{"compound": "Ti6W5Ru", "space_group": "Immm, #71", "method": "PBEsol", "E_f [eV atom⁻¹]": -0.06}
{"compound": "YCuO3", "space_group": "R-3c, #167", "system": "(0001) plane strained biaxially by +0.8%", "method": "r²SCAN", "mean atomic volume [Å³ per atom]": 10.7}